Calculations on the 180° domain wall on the (21-30) plane in wurtzite CuI (IDB* domain wall, kink-to-kink distance 2½ cells, elementary step carried by the kinks already present) with DFT-r2SCAN (remark: not checked against measurements; the functionals may have ended in unlike forms of the wall) yield a domain wall energy of 29.8 mJ/m².